First-principles data

r²SCAN-L predicts that cubic perovskite BaNbO<sub>3</sub> (remark: doubtful) has a density of states within about 0.4 eV of the Fermi level of 0.302 states/eV per atom.
DFT (PBEsol) predicts that selenium substituting for oxygen in CaMn<sub>3</sub>V<sub>4</sub>O<sub>12</sub> (Im-3) (site fraction 1/24) has a density of states within about 0.4 eV of the Fermi level of 0.503 states/eV per atom, a spin polarisation near the Fermi level of 48.89 %, a net spin moment of the cell of 37.51 μB and a largest spin moment on one atom of 3.711 μB.
r2SCAN meta-GGA predicts that neutral antisite vanadium on the iridium sublattice (next to 10 Ir and 2 V) in VIr<sub>7</sub> (Fm-3m) (32-atom host supercell) has a density of states within about 0.4 eV of the Fermi level of 0.812 states/eV per atom.
HSE06+D3(BJ) gives neutral antisite selenium on the sulfur sublattice in TaPtSSe<sub>3</sub> (P3m1) (24-atom host supercell) a density of states within about 0.4 eV of the Fermi level of 0.238 states/eV per atom.
DFT-LDA gives Co<sub>7</sub>Pd<sub>2</sub>Ni (P3m1) a density of states within about 0.4 eV of the Fermi level of 0.982 states/eV per atom, a spin polarisation near the Fermi level of -61.07 % and a largest spin moment on one atom of 1.811 μB.
DFT (PBEsol) predicts that Nd substituting for Ce (21-fold site) in CeNiB4 (I4/mmm) (1 in 4) has a density of states within about 0.4 eV of the Fermi level of 0.962 states/eV per atom, a spin polarisation near the Fermi level of 23.77 %, a net spin moment of the cell of 3.411 μB and a largest spin moment on one atom of 2.985 μB.
r²SCAN+SOC predicts that a neutral vacancy on the lanthanum sublattice in LaNi<sub>3</sub>Cu<sub>2</sub> (P6/mmm) (36-atom host supercell) has a density of states within about 0.4 eV of the Fermi level of 0.807 states/eV per atom.
DFT (PBEsol) gives chromium substituting for niobium in A15 triniobium tin (Pm-3n) (site fraction 1/24) a density of states within about 0.4 eV of the Fermi level of 1.133 states/eV per atom and a spin polarisation near the Fermi level of -5.17 %.